| compound | space group | case | theory | remark | result | observed |
|---|---|---|---|---|---|---|
| hexagonal NiCuAl₆ intermetallic | P6̄m2 | - | RPBE | - | density of states within about 0.2 eV of the Fermi level 0.516 states/eV per atom | - |
| orthorhombic lead titanium zirconium oxide (Pb₃TiZr₂O₉) | Cmmm | at 3 GPa | LDA | doubtful | hole mass (harmonic mean over directions) 0.427 m_e | - |
| cubic As₂Pb₂O₇ | Fd3̄m | - | r²SCAN | - | volume 12.4 Å³ per atom | - |
| tetragonal Pd₂Zn₃ intermetallic | P4/mmm | - | LDA | - | density of states within about 0.2 eV of the Fermi level 0.234 states/eV per atom | - |
| cubic SnS₂ (tin disulfide) | Fd3̄m | - | GGA-PBEsol | doubtful | mean electronic relative permittivity 7.324; long-wavelength refractive index (mean over directions) 2.706 | SnS2 (P-3m1): electronic permittivity = 5.7 (along c, infrared reflectivity), refractive index = 2.16 (along c) |
| trigonal MoNbSe₃Te | P3m1 | - | PBE+D3(BJ) | - | volume 21.5 Å³ per atom | - |
| tetragonal GaBi (gallium bismuthide) | P4/nmm | using the InBi cell parameters | GGA-PBE | - | density of states within about 0.4 eV of the Fermi level 0.433 states/eV per atom | - |
| rhombohedral TiMg₂SiO₆ | R3 | uniaxial [0001] strain of -3.6% | GGA-PBE | - | theoretical band gap 3.32 eV | - |
| hexagonal Zr₂N₂S | P6₃/mmc | uniaxial [11̄00] strain of +1.5% | r²SCAN | - | static dielectric constant 21.8 | - |
| Sr2BiNbS6 | P4/mmm | - | GGA-PBEsol | doubtful: it includes the strain energy of another functional's geometry | formation energy -1.09 eV per atom | - |
| rhombohedral Bi₃Sb₂Te₅ | R3̄m | at 3 GPa | GGA-PBEsol | - | change in volume -5.449 % | - |
| cubic CoPt intermetallic | Pm3̄m | - | GGA-PBEsol | without LO-TO splitting | highest zone-center phonon 208 cm⁻¹ | - |
| cubic Si₅Ge₃ | P4̄3m | uniaxial [110] strain of -2.25% | r²SCAN | without LO-TO splitting | highest zone-center phonon 485 cm⁻¹ | - |
| tetragonal TiWNiCu intermetallic | P4mm | - | LDA | doubtful: it includes the strain energy of another functional's geometry | formation energy 0.00 eV per atom | - |
| B11 CuTi | - | -0.75% (110) biaxial strain | GGA-PBEsol | - | density of states within about 0.2 eV of the Fermi level 0.590 states/eV per atom; mean Fermi velocity 3.858 10⁵ m/s; energy relative to the unstrained cell 1.494 meV/atom; mean in-plane stress, positive in tension -2.171 GPa | - |
| orthorhombic Sm₃Ni₂Hg₂ intermetallic | Pnma | - | GGA-PBE | - | lattice constant a 19.78 Å; lattice constant b 4.054 Å; lattice constant c 7.998 Å | - |
| rhombohedral magnesium mercury sulfide (MgHgS₂) | R3m | +3% (0001) biaxial strain | GGA-PBEsol | - | lowest optical phonon at the zone centre (negative if imaginary) 46.82 cm⁻¹ | - |
| orthorhombic yttrium gallium nitride (YGa₂N₃) | Immm | - | GGA-PBE | - | density 6.450 g/cm³; mean distance to the nearest neighbour 2.148 Å; lattice constant a 3.150 Å; lattice constant b 4.721 Å; lattice constant c 9.360 Å; mean distance from the Ga site to its 6 nearest neighbours 2.227 Å | - |
| PdCd2Al | Pm | - | GGA-PBEsol | - | mean distance from the Pd site to its 10 nearest neighbours 2.795 Å | - |
| monoclinic NbInBi intermetallic | Cc | - | GGA-PBE | - | density 9.565 g/cm³; mean distance to the nearest neighbour 2.909 Å; lattice constant a 5.833 Å; lattice constant b 10.05 Å; lattice constant c 10.23 Å; β of the conventional cell 105.3 ° | - |
| skutterudite NiSb₃ | - | under biaxial strain of -1.5% in the (110) plane, other dimensions fixed | GGA-PBE | - | density of states within about 0.4 eV of the Fermi level 0.516 states/eV per atom; energy relative to the unstrained cell 6.107 meV/atom; mean in-plane stress, positive in tension -2.706 GPa | - |
| cubic MgF₂ (magnesium fluoride) | Pa3̄ | - | GGA-PBE | - | energy relative to the Imma structure -27.69 meV/atom | - |
| rhombohedral C (carbon) | R3̄ | - | HSEsol | - | theoretical smallest direct gap 6.061 eV | C (diamond, Fd-3m): smallest direct gap = 7.4 eV (298 K) |
| monoclinic SnGeSi₂O₈ | C2 | under biaxial strain of +2.4% in the (100) plane, other dimensions fixed | GGA-PBE | - | electron effective mass 0.66 electron masses | - |